DFT results

Formula; Symmetry; Case; Theory; Result
tetragonal Ca5Au3 intermetallic; I4/mcm; (110) surface, top layer a half layer of Au, then 2 Ca; r²SCAN; work function 2.97 eV
orthorhombic Sr3Ni4Ge4 (strontium nickel germanide); Immm; (017) surface, top layer Ni, then Ni and Ge; r²SCAN; outer atoms move out from slab middle (Ni) -0.66 Å